DFT results

compound & case & theory & remark & result \\
\hline
gas-phase reaction MgCp2(OH2) → MgCp2 + H2O & - & a collision-limit estimate on PBE0-D3(BJ) & not checked against measurements; at the collision or kT/h limit & log10 of the upper-bound first-order rate constant (s⁻¹) in the high-pressure limit at 200 °C 13.0 \\
gas-phase reaction Ni(C2Me2)(CO)3 → Ni(CO)3 + butyne & C2Me2: 2-butyne, butyne: 2-butyne & a collision-limit estimate on PBE0-D3(BJ) & not checked against measurements; at the collision or kT/h limit & log10 of the upper-bound first-order rate constant (s⁻¹) in the high-pressure limit at 400 °C 13.1 \\
gas-phase reaction TiCl3Br → TiCl3 + Br & - & a collision-limit estimate on ωB97M(2)//PBE0-D3(BJ) & not checked against measurements & log10 of the upper-bound first-order rate constant (s⁻¹) in the high-pressure limit at 200 °C -18.1; log10 of the upper-bound first-order rate constant (s⁻¹) in the high-pressure limit at 300 °C -12.0; log10 of the upper-bound first-order rate constant (s⁻¹) in the high-pressure limit at 400 °C -7.8 \\
gas-phase reaction [In(NH2)3]2 → 2 In(NH2)3 & - & a collision-limit estimate on ωB97M(2)//PBE0-D3(BJ) & not checked against measurements & log10 of the upper-bound first-order rate constant (s⁻¹) in the high-pressure limit at 200 °C -2.8; log10 of the upper-bound first-order rate constant (s⁻¹) in the high-pressure limit at 300 °C 1.0; log10 of the upper-bound first-order rate constant (s⁻¹) in the high-pressure limit at 400 °C 3.8 \\